Simulation summary

fcc cobalt monohydride, double counting: fixed, kelvin: 600
functional: PBEsol+DMFT at 600 K with a fixed double counting
magnetic ions' share of the states at the poorer edge of the gap by DMFT, taken as 0 if there is no gap or a wide band sets it: 0.00 %

CaAl₄As₄S in P3m1, #156
functional: DFT-r2SCAN
density: 3.47 g/cm³
energy above competing phases: 12 meV/atom
cohesive energy: 4.07 eV/atom
states at Fermi level: 0.02 per eV per atom

Y₈Ge in P-62m, #189
functional: DFT-r2SCAN
volume: 31.1 Å³ per atom

Y₂Cr₃Sn₅ in Pmmn, #59
functional: DFT-r2SCAN
energy of formation: -0.33 eV per atom